DFT results

According to r2SCAN+rVV10, Rb3Nd2PmS6 (C2/m) has a Pm–S nearest-neighbor distance of 2.84 Å, a Nd–S nearest-neighbor distance of 2.86 Å and a Rb–S nearest-neighbor distance of 3.32 Å.

At the r2SCAN+U level, FeVO3 (P21/c, #14) shows a V–O nearest-neighbor distance of 1.71 Å and a Fe–O nearest-neighbor distance of 1.99 Å.

At the r2SCAN+U level, Nd2Cu2O5 (Pbam) shows a Cu–O nearest-neighbor distance of 1.90 Å and a Nd–O nearest-neighbor distance of 2.46 Å.

According to r2SCAN+U, Na2MgMoO4 (P2/m) has a Mo–O nearest-neighbor distance of 2.00 Å, a Mg–O nearest-neighbor distance of 2.10 Å and a Na–O nearest-neighbor distance of 2.33 Å.

According to r²SCAN, Ca8RhAu2 (C2/m) has a Ca–Rh nearest-neighbor distance of 2.75 Å and a Ca–Au nearest-neighbor distance of 2.98 Å.

At the r²SCAN level, Sc2FeCu (P4/mmm, #123) shows a Sc–Fe nearest-neighbor distance of 2.77 Å and a Sc–Cu nearest-neighbor distance of 2.82 Å.

At the r²SCAN level, Pd8Ga2Sb (C2/m) shows a Pd–Ga nearest-neighbor distance of 2.47 Å and a Pd–Sb nearest-neighbor distance of 2.63 Å.

At the r²SCAN level, Rb2Zn3F8 (C2/m, #12) shows a Zn–F nearest-neighbor distance of 2.00 Å and a Rb–F nearest-neighbor distance of 2.69 Å.

According to r²SCAN, Mn2ZnGa (P4/mmm, #123) has a Mn–Ga nearest-neighbor distance of 2.65 Å and a Mn–Zn nearest-neighbor distance of 2.65 Å.

At the r²SCAN level, LaSnB12 (Fm-3m) shows a nearest-neighbour spacing d(B–B) of 1.68 Å, a La–B nearest-neighbor distance of 3.07 Å and a Sn–B nearest-neighbor distance of 3.07 Å.

According to r2SCAN+rVV10, UTeCl9 (P-1) has a Te–Cl nearest-neighbor distance of 2.31 Å and a U–Cl nearest-neighbor distance of 2.47 Å.

According to r2SCAN+rVV10, Ca6S5 (C2/m, #12) has a Ca–S nearest-neighbor distance of 2.83 Å.